Task: estimate the DFT (r2SCAN) result for Pd2Zr3 in P4/mbm, No. 127.
Answer: R at λ = 450 nm 47 %, R at λ = 550 nm 58 %, R at λ = 633 nm 61 % and R at λ = 650 nm 61 %

Q: What does DFT (r2SCAN) give for Cu2Pd3Sn in Cmmm, No. 65?
A: The density of states at the Fermi level with spin-orbit coupling is 0.33 per eV per atom.

Q: What does DFT (r2SCAN) give for Ga3N2Y7 in Cmmm, No. 65?
A: The N 2p electron count per atom (filled states) is 4.1 and the barycentre of the filled part of the N 2p band referenced to the Fermi energy is -3.99 eV.

Task: estimate the r2SCAN+rVV10 shifted to the HSE06 gap result for Sc2GeAt2 in R-3m.
Answer: long-wavelength refractive index 3.44, optical dielectric constant 11.8, n at 589 nm 2.45, optical anisotropy Δn in the long-wavelength limit 0.570, birefringence at a wavelength of 589 nm 1.700 and photon energy hν at the 1 per micron onset of direct absorption 1.26 eV

Task: estimate the DFT (r2SCAN) result for Zr3PtS in Cmcm.
Answer: imaginary part of the dielectric constant due to interband transitions at 3 eV 10 and imaginary part of the dielectric constant due to interband transitions at 5 eV 9.4

Q: What does DFT (r2SCAN) give for AuAlTe2 in P1?
A: The r2SCAN band gap without spin-orbit coupling is 1.21 eV.

Q: What does DFT (r2SCAN) give for AlNSc4Sn in Cmcm, No. 63?
A: The density of states at the Fermi level is 0.083 per eV per atom.

Task: estimate the r2SCAN+rVV10 result for Gd2I2Sb in P-3m1, No. 164.
Answer: atomic volume 35.2 Å^3/atom